GGA-PBE predicts that rhodochrosite (MnCO3) has an electron effective mass m* of 1.64 m_0.

GGA-PBEsol gives a two-dimensional crystal of In$_{2}$Ga$_{4}$Se$_{3}$S$_{3}$ an electron effective mass m* of 0.21 m_0.